Computed values

| Formula | Space group | Method | Refractive index in the long-wavelength limit | ε∞ | 589 nm refractive index | Birefringence Δn at long wavelengths | Δn(589 nm) | Energy at which direct absorption first reaches 1 per micrometre [eV] |
|---|---|---|---|---|---|---|---|---|
| triclinic Cu₂AsBr₅ | P1, #1 | r2SCAN+rVV10 shifted to the HSE06 gap | 2.42 | 5.85 | 3.40 | 0.560 | 1.888 | 2.02 |